DFT results

1. rhombohedral GaO8V3Zn2 (#148): r2SCAN+U energy separation to the next valence band of the same spin 0.00 eV
2. orthorhombic Gd2HfO5 (#63): r2SCAN electron effective mass for density of states calculations 0.59 m_0, effective density of states in the conduction band at 300 K 1.1e+19 per cm³, gap to the next-higher conduction band in the same spin channel 0.70 eV, hole effective mass mp* 2.4 m_0, hole density-of-states effective mass 3.7 m_0, effective valence band density of states (300 K) 1.8e+20 per cm³
3. orthorhombic B2Ti2Zn (#65): r2SCAN average net Bader charge per Ti atom 1.41 e, average net Bader charge per Zn atom -0.68 e, average net Bader charge per B atom -1.07 e
4. tetragonal LaO12Sr3V4 (#87): r2SCAN+U shear modulus 112 GPa, tensile modulus 279 GPa, Poisson's coefficient ν 0.25, ρ 5.72 g/cm^3, bulk modulus 187 GPa, universal anisotropy index A^U 0.02
5. Y3Au4In2 (Amm2): r2SCAN nearest-neighbour bond length d(Au–In) 2.79 Å, first-neighbor distance r(Au–Au) 2.94 Å, nearest-neighbour bond length d(Y–Au) 3.02 Å
6. monoclinic Cl4K2NpO2 (#12): r2SCAN+rVV10 energy separation to the next valence band of the same spin 0.65 eV, energy separation between the spin-up and spin-down valence-band maxima 0.61 eV
7. orthorhombic La5Pb4 (#62): r2SCAN average net Bader charge per La atom 1.37 e, average net Bader charge per Pb atom -1.71 e
8. monoclinic CoIr6Pt (#12): r2SCAN magnetization 0.26 T, spin polarisation at the Fermi level -4 %
9. tetragonal Ir3Ru2Zn (#123): r2SCAN nearest-neighbour bond length d(Ru–Ir) 2.63 Å, first-neighbor distance r(Ir–Ir) 2.71 Å, first-neighbor distance r(Zn–Zn) 2.71 Å
10. monoclinic Bi2SbSc4Te (#10), Mössbauer signal from 121Sb nuclei: r2SCAN+rVV10 isomer shift at Sb nuclei (InSb standard) 1.50 mm/s, nuclear quadrupole coupling constant of antimony -0.26 mm/s, electric field gradient Vzz at Sb 0.60 ×10²¹ V/m², Sb quadrupolar asymmetry parameter ηQ 0.77
11. orthorhombic AuLaPd4 (#65): r2SCAN electron occupation of the 5d subshell per lanthanum atom 1.8, DOS-weighted average of E − EF over occupied La 5d states -2.87 eV, electron occupation of the 4f subshell per lanthanum atom 0.2, DOS-weighted average of E − EF over occupied La 4f states -2.14 eV, electron occupation of the 4d subshell per palladium atom 9.3, DOS-weighted average of E − EF over occupied Pd 4d states -2.54 eV
12. orthorhombic cesium tetrabromomanganate(II) (Cs2MnBr4) (#62): r2SCAN+U+rVV10 electron effective mass for density of states calculations 0.45 m_0, effective density of states in the conduction band at 300 K 7.6e+18 per cm³, gap to the next-higher conduction band in the same spin channel 0.20 eV, hole effective mass mp* 1.6 m_0, hole density-of-states effective mass 3.7 m_0, effective valence band density of states (300 K) 1.8e+20 per cm³
13. orthorhombic HfS5Y2 (#63): r2SCAN+rVV10 mean Bader atomic volume of yttrium 14.7 Å³, mean Bader atomic volume of hafnium 12.8 Å³, mean Bader atomic volume of sulfur 33.0 Å³
14. cubic Br12Ca3Cs4Tl (#229): HSE06 magnitude of the largest Tl magnetic moment within atomic spheres 0.28 μ_B
15. Fe3Co2Al3 (R3m): r2SCAN bulk modulus K 164 GPa
16. tetragonal CoRh2 (#129): r2SCAN Co 3d partial density of states at the Fermi level per eV per Co atom 1.00, Rh 4d partial density of states at the Fermi level per eV per Rh atom 1.07